| Formula | Symmetry | Case | Method | Result |
|---|---|---|---|---|
| LaZnSbO | P4/nmm | - | DFT (r2SCAN) | phonon thermal conductivity κ<sub>ph</sub> in the direction where it is highest, from the Boltzmann equation with r2SCAN at 300 K 4.80 W/m-K |
| CsAsTeO<sub>6</sub> | P312 | - | DFT (r2SCAN) | phonon thermal conductivity κ<sub>ph</sub> in the direction where it is highest, from the Boltzmann equation with r2SCAN at 300 K 8.69 W/m-K |
| MgZr(BO3)2 | R-3 | - | DFT (r2SCAN) | phonon thermal conductivity κ<sub>ph</sub> in the direction where it is highest, from the Boltzmann equation with r2SCAN at 300 K 9.93 W/m-K |
| ordered ZnSn<sub>0.5</sub>Ge<sub>0.5</sub>N<sub>2</sub> | I-4 | temperature: 300 | DFT (r2SCAN) | phonon thermal conductivity κ<sub>ph</sub> in the direction where it is highest, from the Boltzmann equation with r2SCAN at 300 K 47.70 W/m-K; isotopically pure average lattice thermal conductivity at 300 K (r2SCAN, BTE) 50.68 W/m-K; Γ<sub>4ph</sub>/Γ<sub>total</sub> of heat-carrying phonons at 300 K (r2SCAN, BTE) 3.7 %; cutoff MFP giving half of the total lattice thermal conductivity at 300 K by the BTE with the r2SCAN meta-GGA 281.7 nm; lattice thermal conductivity along the a axis at 300 K from the Boltzmann transport equation with r2SCAN 46.29 W/m-K; phonon thermal conductivity along b at 300 K from r²SCAN Boltzmann transport calculations 46.29 W/m-K |